We ran B2GP-PLYP-D3(BJ)//ωB97X-D3(BJ) on the gas-phase dissociative electron attachment e⁻ + Te(OH)(OtBu) → Te(OH) + OtBu⁻ (remark: not checked against measurements) and found that its thermochemical threshold at 0 K is 0.68 eV.
We ran r2SCAN on an O atom (bonded to 2 In and 2 Zn; 2.71 Å from the defect) at interstitial H (charge -1; as H on metal; nearest metals Zn at 1.6 Å, Zn at 1.6 Å, In at 2.9 Å, In at 2.9 Å and In at 3.2 Å) in a-In-Zn-O (cation ratio In:Zn = 1:1) (remark: such values missed their lab check; a learned potential made the glass; usually not the lowest form at this charge; includes a lasting rearrangement of the glass) and found that its NQCC C_Q for ¹⁷O is 1.19 MHz and its electric-field-gradient (EFG) asymmetry η is 0.48.
When a C atom (in a molecule with no bond to the surface; bonded to 2 C and 2 Co) of intact adsorbed dicobalt hexacarbonyl tert-butylacetylene on hydroxylated α-Al₂O₃(0001) slab carrying 15.3 bridging OH groups per square nanometer of surface (coverage 0.73 per nm²) is calculated with HSE06 ΔSCF on r2SCAN+rVV10 geometries (remark: not checked against measurements), the core-level C 1s binding-energy shift (relative to C bonded to 2 C and 2 Co in gaseous CCTBA) is -0.88 eV.
When the gas-phase dissociative electron attachment e⁻ + Co(C2Me2)(CO)2(NO) → Co(C2Me2)(CO)2⁻ + NO (C2Me2: 2-butyne) is calculated with PBE0-D3(BJ)//ωB97X-D3(BJ) (remark: not checked against measurements; the double hybrid and the other functionals disagree), the thermochemical threshold at 0 K is -0.33 eV.
When a surface Hf atom (bonded to 6 O, and to O of the adsorbate; 1.1 Å below the adsorbate-free surface's top heavy atom) beside intact adsorbed N2O on bare monoclinic HfO2(001) (coverage 0.95 per nm²) is calculated with PBEsol ΔSCF on r2SCAN+rVV10 geometries (remark: its lab check passed, but had no case like this; the surface is metastable, as it has a lower form; less sure for a transition metal in a compound), the hafnium 4f7/2 core-electron binding energy shift (ΔCEBE) from the same level in the substrate is 0.17 eV.
We ran RPBE//rev-vdW-DF2 on the reaction Sc(Me-amd)3(g) + SiHCl3(g) → ScSi(s) + 4 C2H2(g) + 4 HCN(g) + 13/2 H2(g) + N2(g) + 3 HCl(g) (Me-amd: N,N'-dimethylacetamidinate) (remark: this method missed its lab check, putting depositions too far uphill) and found that its reaction energy (electronic) is 20.15 eV, its Gibbs reaction energy at 200 °C, all gases at 1 bar each is 6.72 eV, its Gibbs reaction energy at 300 °C, all gases at 1 bar each is 4.41 eV and its Gibbs reaction energy at 400 °C, all gases at 1 bar each is 2.09 eV.
When the reaction Ca(CO)2* + 2 F* → Ca vacancy + CaF2(CO)2(g) at a top Ca atom (originally bonded to 7 F) on CaF₂(111) surface (1.52 nm² cell) is calculated with RPBE//r2SCAN+rVV10 (remark: not checked against measurements; a state may be metastable), the desorption energy of the etching product is 1.40 eV.
We ran ωB97X-D3(BJ) on the gas-phase abstraction Pt(CH3)2(cod) + O → Pt(CH2)(CH3)(cod) + OH (cod: 1,5-cyclooctadiene) and found that its bond length r(C–H) (reactant 1, reacting bond) is 1.10 Å, its Mayer bond order of the reacting C-H bond in the first reactant is 0.96, its Hirshfeld charge q_Pt in reactant 1 is 0.36 e and its q_Hirshfeld(C) at the reaction site in the first reactant is -0.27 e.
When a Zn atom (with a share of the trapped electrons; neighbours O at 1.95, 1.96 and 2.05 Å; nearest metal Ga at 2.65 Å; 1.91 Å from the defect) at an O vacancy holding one H (charge -1; as H on metal; the missing O was bonded to 1 In, 1 Ga and 2 Zn; nearest metals Ga at 1.5 Å, Zn at 1.9 Å, In at 2.0 Å, Zn at 2.7 Å and Zn at 2.8 Å) in amorphous In-Ga-Zn-O (In:Ga:Zn = 5:1:6) is calculated with HSE06 on r2SCAN geometries (remark: such values missed their lab check; a learned potential made the glass; it may ionize in a larger cell; metals trap two of the electrons, and in HSE06 such forms are almost never as stable as charge +1), the ⁶⁷Zn quadrupolar coupling constant C_Q is -17.3 MHz and the electric-field-gradient (EFG) asymmetry η is 0.55.
When an As substitutional on O (As_O) in m-ZrO₂ (on the O site with 3 Zr neighbours at a mean 2.09 Å, net spin 0 μB at charge +7 and 1 μB at charge +6) is calculated with HSE06 + one-dimensional multiphonon theory (remark: it has rearranged away from the named sites; one charge is never the lowest (negative U); an unsure charge correction; the carrier changes its orbital on the way; one vibration describes it poorly; from an extrapolated curve; near or past the s-wave limit, so it only shows fast capture; depends on where the coupling is taken; such values missed their lab check badly, and real capture can be far faster), the electron capture cross section by direct multiphonon emission at 300 K for the defect in charge state +7 is 6.9e-14 cm², the electron capture cross section by direct multiphonon emission at 150 K for the defect in charge state +7 is 7.8e-14 cm², the electron capture cross section by direct multiphonon emission at 450 K for the defect in charge state +7 is 7.6e-14 cm², the electron capture coefficient Cn at 300 K by direct multiphonon capture, initial charge state +7 is 4.6e-07 cm³/s and the apparent activation energy for thermally activated electron capture, from σn(T) near 300 K, capture at charge +7 is 0.00 eV.
We ran r2SCAN on the complex of an interstitial O atom and a substitutional S_Ru defect in Ru (P6₃/mmc, #194) (96-site supercell, 2.11 Å apart, sharing no host neighbours, O beside 3 Ru) and found that its change in relaxation volume upon pair formation is -2.2 Å3, its maximum displacement d_max of the host atoms is 0.21 Å, its net Bader charge of oxygen is -0.91 e, its shortest oxygen-ruthenium distance is 1.92 Å, its net Bader charge of sulfur is -0.35 e and its shortest sulfur-ruthenium distance is 2.22 Å.
We ran LDA on perovskite SrTiO3 with 4 Ba for Sr and 4 Hf for Ti in 8 formula units (one quasi-random cell, stress-free, space group Cc, pseudocubic axes a ≤ b ≤ c, single domain at 0 K and fixed strain) (remark: the same calculation in r2SCAN+rVV10 missed its lab check; the cell is polar, so this may be a frozen ferroelectric's response; omits the quantum motion that keeps real SrTiO3 non-polar) and found that its smallest principal component of the static permittivity tensor is 46.5, its middle principal value of the diagonalised static permittivity tensor is 48.9 and its maximum principal static relative permittivity is 65.6.
We ran rev-vdW-DF2 on the band of the bend of CH bonded to three Si (2 modes per cell) at the reacting site after the step PH3(g) → PH2* + H* (at the two atoms of one dimer (bare Si and bare C)) on clean Si(001)-(2×1) surface (2.4 nm² cell) (remark: not checked against measurements; the product may have lower forms) and found that its IR intensity per cell with the field normal to the surface is 1.6 km/mol.
When dissolved Re in Ni2Si (Pnma) (rich limits set by the pure elements or spontaneous vacancies, ignoring other compounds) is calculated with optB86b-vdW on r2SCAN geometries (remark: the same calculation in r2SCAN missed its lab check), the Ni-rich equilibrium activation enthalpy of diffusion via V_Ni, with its most stable site as the zero of energy is 2.80 eV and the equilibrium activation energy for diffusion by the Ni vacancy mechanism, relative to its most stable site (Si-rich limit) is 1.99 eV.
When an O atom (neighbours Ga at 1.87 Å (which has 4 O), Ga at 1.94 Å (4 O), Zn at 2.06 Å (3 O), Zn at 2.07 Å (5 O); 3.0 Å from the defect) at an O vacancy (charge 0; the missing O was bonded to 2 Ga and 1 Zn; nearest metals Zn at 1.3 Å, Ga at 1.6 Å, Ga at 2.8 Å, Ga at 3.2 Å and Ga at 3.5 Å) in a-Ga-Zn-O (cation ratio Ga:Zn = 2:1) (1 eV broadening, energy scale calibrated to ZnO's measured peak) is calculated with LAK with a full core hole on r2SCAN geometries (remark: not checked against measurements; a learned potential made the glass; includes a lasting rearrangement of the glass), the O K-edge absorption cross section at the 1st of 2 peaks is 1.15 Mb and the absolute height of the 2nd of 2 peaks in the oxygen K-edge absorption spectrum is 0.55 Mb.
When AlH(N(CH₃)₂)* → Al(N(CH₃)₂)* + H* on Al-terminated NiAl(100) is calculated with optB88-vdW//rev-vdW-DF2 (remark: this method puts whole depositions too far uphill), the energy change of the surface reaction, each species adsorbed on its own is -0.12 eV.
We ran rev-vdW-DF2 on SiH₂Cl₂* → SiH₂Cl* + Cl* on the Si-terminated Mo₃Si(110) surface with 3.7 PF₃/nm² preadsorbed (1.35 nm² cell) (remark: not checked against measurements; the layer rearranges into a higher form than its reference, and a lower one may exist; an adsorbed state may be short-lived) and found that its energy change of the surface reaction, each species adsorbed on its own is -0.25 eV.
When Ni(cyclo[CCHCHCHCH]) adsorbed on Si-terminated NiSi2(111) precovered with 15.6 Ni per nm² (1.15 nm² cell) is calculated with RPBE//rev-vdW-DF2 (remark: the same calculation in rev-vdW-DF2 missed its lab check on clean surfaces), the E_f [reference phases: Ni(s), CH₄(g), H₂(g)] is 7.02 eV.
When the gas-phase abstraction Cu(P(CH3)3)(acac) + Cl → Cu(P(CH2)(CH3)2)(acac) + HCl (acac: acetylacetonate) is calculated with ωB97X-D3(BJ), the ΔrS(298 K, 1 bar) is 18.5 J/(mol K) and the zero-point vibrational energy contribution to the heat of reaction is -15.7 kJ/mol.
We ran HSE06+D3(BJ) + transition-state theory with a kT/h prefactor on an intact Hf-O bond near the interface of amorphous HfO₂ on single-layer WSe₂ (2.4 Å into the amorphous HfO2 from interface 1, total charge 0, reaction: Hf-O + HF → Hf-F + H-O) (remark: one path at one site in one model; not checked against measurements) and found that its log10(kf/s⁻¹) with zero-point energy correction at 125 °C is 0.2, its log10(kf/s⁻¹) with zero-point energy correction at 400 °C is 5.6, its base-10 logarithm of the reverse rate constant (s⁻¹) including zero-point energy at 125 °C is -2.1 and its base-10 logarithm of the reverse rate constant (s⁻¹) including zero-point energy at 400 °C is 4.2.
We ran harmonic transition-state theory on r2SCAN+rVV10//rev-vdW-DF2 on the reaction WI2* → WI* + I* on W(110) (remark: the same calculation in rev-vdW-DF2 missed its lab check on barriers; a pose with a barely broken bond is lower; the barrier may be too low, as DFT didn't follow the whole path) and found that its log10(k_rev/s⁻¹) at 300 °C, per site at unit coverages is 12.5.
When one He atom in amorphous WO3 (at one cell's lowest site, centred 3.51 Å from the nearest atom of the undisturbed glass, closest contact He to O 3.50 Å) is calculated with PBE0-D3(BJ) on r2SCAN+rVV10 geometries (remark: not checked against measurements; a learned potential made the glass; its cells are open ones, with large voids), the solution energy (relative to the free gas, negative if bound) is -0.04 eV.
When an SnS-type monolayer of SiGeTe2 (Si and Te above, Ge and Te below) (relaxed from a polar start) is calculated with PBEsol with spin-orbit coupling (remark: not checked against measurements; another form is lower than the polar one), the EV − E_vac(top) at 0.74 along Γ→X is -3.885 eV and the E_CBM at wave vector 0.85 × ΓY w.r.t. the vacuum above the top surface is -3.503 eV.
We ran ωB97X-D3(BJ) on the gas-phase protonolysis TS for SiHCl₃ + CH₃SH → SiCl₃SCH₃ + H₂ (singlet path) and found that its H···H distance (forming bond) is 1.15 Å and its Mayer bond order of the forming H-H bond is 0.27.
When the reaction CH3CH2I* → C2H5* + I* on Rh(111) precovered with 3.0 CH2CHCH2 per nm² (1.01 nm² cell) is calculated with r2SCAN+rVV10//rev-vdW-DF2 (remark: not checked against measurements; the slab's lower magnetic state isn't used), the energy change of the surface reaction, each species adsorbed on its own is -1.60 eV.
We ran G0W0@ωB97X-D3(BJ)//ωB97X-D3(BJ) on gaseous CN (name: cyano radical) (remark: not checked against measurements) and found that its electron binding energy of occupied level 1, numbered downward from the highest with degenerate levels taken together is 14.2 eV, its electron binding energy of occupied level 2, numbered downward from the highest with degenerate levels taken together is 14.6 eV, its electron binding energy of occupied level 3, numbered downward from the highest with degenerate levels taken together is 14.7 eV, its electron binding energy of occupied level 4, numbered downward from the highest with degenerate levels taken together is 15.4 eV, its electron binding energy of occupied level 5, numbered downward from the highest with degenerate levels taken together is 17.4 eV and its electron binding energy of occupied level 6, numbered downward from the highest with degenerate levels taken together is 29.3 eV.
We ran HSE06 ΔSCF on r2SCAN+rVV10 geometries on an F atom (bonded to Si of the surface) of reacted SF4 (split into CH3F3S (with CH3 from the slab, with no bond to the surface) and F (on Si)) on α-cristobalite SiO₂(101) slab terminated by 2.4 Me3SiO and 2.4 OH groups per nm² of surface (coverage 0.61 per nm²) (remark: not checked against measurements; one of several forms of this termination; other products may be lower) and found that its F 1s core-electron binding-energy shift relative to molecular SF₄ in the gas phase, F bound to S, mean over 4 atoms is -2.92 eV.
When an unsupported 0.59-nm-thick nanosheet with (001) faces, made of TaAs (I4₁md, #109) (4 atomic layers, unlike faces with the top one Ta-terminated, with 8.4 N atoms/nm² adsorbed in an ordered layer on the top face, 300 K, current along the more conductive in-plane <100> axis) is calculated with r2SCAN (remark: not checked against measurements), the conductance per unit width in the ballistic limit (Fermi energy shifted by -0.2 eV) is 6.16 G₀/nm, the conductance per unit width in the ballistic limit (Fermi energy shifted by -0.1 eV) is 8.02 G₀/nm, the conductance per unit width in the ballistic limit (Fermi energy shifted by +0.1 eV) is 4.56 G₀/nm and the conductance per unit width in the ballistic limit (Fermi energy shifted by +0.2 eV) is 3.87 G₀/nm.
We ran HSE06 on Pd on Al's site in In3AlAs4 (P-43m) (an ordered alloy) and found that its nearest-neighbor Pd-As distance (charge state +1) is 2.42 Å, its Δr(Pd) from the lattice site, q = +1 is 0.24 Å, its nearest-neighbor Pd-As distance (charge state -1) is 2.46 Å and its Δr(Pd) from the lattice site, q = -1 is 0.16 Å.
When a Be–Al defect pair (Be_Ga–Al_Ga) in monoclinic Ga₂O₃ (charge 0, spin 1/2, on the Ga site with 4 O at a mean 1.84 Å and the Ga site with 6 O at a mean 2.00 Å, about C1 symmetry, nucleus: O with 1 Be at 2.01 Å and 2 Ga at 2.08 Å, with the most spin) is calculated with HSE06, the l = 1 component of the spin population in the atom's PAW sphere is 0.725 electrons.
We ran r2SCAN on the P self-interstitial (Pᵢ) in zinc-blende InP (F-43m, #216) (charge +3) and found that its Bader charge on a single P atom at 0.0 Å from the defect centre is 0.11 e, its P Bader charge (mean of 4 atoms, 2.4 Å from defect centre) is -0.72 e, its In Bader charge (mean of 6 atoms, 3.2 Å from defect centre) is 0.82 e, its P Bader charge (mean of 5 atoms, 5.0 Å from defect centre) is -0.80 e and its In Bader charge (mean of 3 atoms, 5.2 Å from defect centre) is 0.81 e.
When F on O's site next to a vacancy of Mg in MgO (Fm-3m) (charge 0, spin 1/2, about C4v symmetry, nucleus: O with 6 Mg at 2.08 to 2.14 Å, 2.94 Å from the atom with the most spin, mean of 4 alike) is calculated with PBEsol on HSE06 geometries (remark: HSE06, which gave the structure, may spread the hole too far), the ¹⁷O isotropic hyperfine coupling constant is -1.16 MHz, the axial component of the ¹⁷O hyperfine tensor, (A∥ − A_iso)/2 is -6.07 MHz, the ¹⁷O quadrupolar coupling constant CQ is -0.73 MHz and the integrated spin magnetization in the atom's Voronoi volume is 0.037 electrons.